Within DFT-r2SCAN, NdNi2Bi2 (P4/nmm) is found to have a d_NN(Ni–Bi) of 2.54 Å and a d_NN(Nd–Ni) of 3.28 Å.
Within DFT-r2SCAN, Ni3RhAl4 (P4/mmm) is found to have a d_NN(Ni–Al) of 2.48 Å and a d_NN(Rh–Al) of 2.56 Å.
C19H14O4 (P-1) was studied in r2SCAN+rVV10, where its d_NN(C–H) equals 1.08 Å, its d_NN(C–O) equals 1.22 Å and its NN C–C separation equals 1.38 Å.
Within r2SCAN+U, Ba2La3Cr3Ti2O15 (Cmmm) is found to have a d_NN(Ti–O) of 1.94 Å, a d_NN(Cr–O) of 1.95 Å, a d_NN(La–O) of 2.62 Å and a d_NN(Ba–O) of 2.79 Å.
Within DFT-r2SCAN, BaSr3Mg (C2/m) is found to have a d_NN(Sr–Mg) of 3.61 Å and a NN Ba–Ba separation of 4.28 Å.
CoRhP (Pnma) was studied in DFT-r2SCAN, where its d_NN(Co–P) equals 2.19 Å and its d_NN(Rh–P) equals 2.33 Å.
Within DFT-r2SCAN, Sc2FeRh5 (Pbam) is found to have a d_NN(Fe–Rh) of 2.54 Å and a d_NN(Sc–Rh) of 2.69 Å.
Within r2SCAN+rVV10, Rb2ScGaBr6 (R-3) is found to have a d_NN(Sc–Br) of 2.65 Å, a d_NN(Ga–Br) of 2.99 Å and a d_NN(Rb–Br) of 3.44 Å.
ScHfFeNi (P4mm) was studied in DFT-r2SCAN, where its d_NN(Hf–Fe) equals 2.66 Å, its d_NN(Hf–Ni) equals 2.72 Å and its d_NN(Sc–Fe) equals 2.76 Å.
Within r2SCAN+U, Ba2CuAmO6 (I4/m) is found to have a d_NN(Cu–O) of 1.96 Å, a d_NN(Am–O) of 1.98 Å and a d_NN(Ba–O) of 2.89 Å.
RhPtZn6 (Pmm2) was studied in DFT-r2SCAN, where its NN Zn–Zn separation equals 2.56 Å, its d_NN(Rh–Zn) equals 2.61 Å and its d_NN(Pt–Zn) equals 2.63 Å.
Within DFT-r2SCAN, Y5P4O (I4) is found to have a d_NN(Y–O) of 2.21 Å and a d_NN(Y–P) of 2.76 Å.
Within DFT-r2SCAN, NaCaNi (P-3m1) is found to have a NN Ni–Ni separation of 2.28 Å, a d_NN(Ca–Ni) of 2.94 Å and a NN Na–Na separation of 3.79 Å.
Within DFT-r2SCAN, ScMg4Ga5 (P4/mmm) is found to have a d_NN(Mg–Ga) of 2.87 Å and a d_NN(Sc–Ga) of 2.92 Å.
Within DFT-r2SCAN, Ir3Te4Se2 (C2/m) is found to have a d_NN(Ir–Se) of 2.56 Å and a d_NN(Ir–Te) of 2.60 Å.
RbCrGeSe3 (P2_1/m) was studied in r2SCAN+rVV10, where its d_NN(Ge–Se) equals 2.43 Å, its d_NN(Cr–Se) equals 2.50 Å and its d_NN(Rb–Se) equals 3.39 Å.
Within DFT-r2SCAN, LaCu4Au8 (I4/mmm) is found to have a d_NN(Cu–Au) of 2.65 Å, a NN Cu–Cu separation of 2.65 Å and a d_NN(La–Au) of 3.11 Å.
Within DFT-r2SCAN, CaPdBi (Pnma) is found to have a d_NN(Pd–Bi) of 2.77 Å and a d_NN(Ca–Pd) of 3.24 Å.
ZnNpBr6 (P-31m) was studied in r2SCAN+rVV10, where its d_NN(Zn–Br) equals 2.63 Å and its d_NN(Np–Br) equals 2.76 Å.
Within r2SCAN+rVV10, C14H18O4 (P21) is found to have a d_NN(C–H) of 1.08 Å, a d_NN(C–O) of 1.21 Å and a NN C–C separation of 1.39 Å.
V6SnGe (Amm2) was studied in DFT-r2SCAN, where its NN V–V separation equals 2.49 Å, its d_NN(V–Ge) equals 2.62 Å and its d_NN(V–Sn) equals 2.65 Å.
Ta2WSe2S4 (P3m1) was studied in r2SCAN+rVV10, where its d_NN(Ta–S) equals 2.47 Å and its d_NN(W–Se) equals 2.53 Å.
Within r2SCAN+rVV10, Cs5HAt4 (I4) is found to have a d_NN(Cs–H) of 3.13 Å and a d_NN(Cs–At) of 3.80 Å.
Pb4ZrSb3O13 (R3m) was studied in DFT-r2SCAN, where its d_NN(Sb–O) equals 1.98 Å, its d_NN(Zr–O) equals 2.09 Å and its d_NN(Pb–O) equals 2.33 Å.
LaCeBe26 (F432) was studied in DFT-r2SCAN, where its NN Be–Be separation equals 2.16 Å, its d_NN(Ce–Be) equals 3.04 Å and its d_NN(La–Be) equals 3.07 Å.
Within r2SCAN+rVV10, C8H16CuN8Ni (P-1) is found to have a d_NN(N–H) of 1.02 Å, a d_NN(C–H) of 1.09 Å, a d_NN(C–N) of 1.17 Å, a d_NN(Ni–C) of 1.83 Å and a d_NN(Cu–N) of 2.02 Å.
TiCu2Au3 (P4/mmm) was studied in DFT-r2SCAN, where its d_NN(Cu–Au) equals 2.65 Å and its d_NN(Ti–Au) equals 2.81 Å.
Within DFT-r2SCAN, LaRh2Pt (R-3m) is found to have a d_NN(Rh–Pt) of 2.66 Å, a d_NN(La–Rh) of 3.06 Å and a d_NN(La–Pt) of 3.10 Å.
Within DFT-r2SCAN, Mn2S3 (R-3) is found to have a d_NN(Mn–S) of 2.38 Å.
Within r2SCAN+U+rVV10, LiNi2Br6 (C2/m) is found to have a d_NN(Ni–Br) of 2.48 Å and a d_NN(Li–Br) of 2.61 Å.
Within DFT-r2SCAN, NaYNiH6 (F-43m) is found to have a d_NN(Ni–H) of 1.63 Å, a d_NN(Na–H) of 2.41 Å and a d_NN(Y–H) of 2.41 Å.
Within r2SCAN+rVV10, NiCoSe2 (P-4m2) is found to have a d_NN(Co–Se) of 2.33 Å and a d_NN(Ni–Se) of 2.33 Å.